First-principles data

Compound; Space group; Case; Theory; Remark; Result; expt.
Ga4C3; R-3m, #166; +1.6% equibiaxial strain in (0001); hybrid DFT (HSE06); -; min. optical phonon freq. at Γ (imag. as negative) 97.02 cm^-1; -
Li2MoBr6; R-3, #148; -; PBEsol+SOC; -; "density of states within about 0.2 eV of the Fermi energy 0.566 states/eV per atom; largest local spin magnetic moment μ_spin 1.696 μ_B; maximum magnitude of the site-projected orbital moment 0.140 μ_B"; -
V3Se2; I4/mmm, #139; -; r2SCAN+rVV10; -; "crystal density 6.294 g/cm^3; mean NN distance 2.541 Å; unit cell dimension a 3.158 Å; unit-cell edge length c 16.44 Å; average distance from the Se site to its 5 nearest neighbors 2.541 Å"; -
anti-NiAs-type NbN; -; -; r2SCAN+SOC; doubtful: it includes the strain energy of another functional's geometry; ΔEf -1.36 eV/atom; NbN (phase not stated): formation enthalpy -59 kcal/mol, or -1.28 eV/atom (298 K)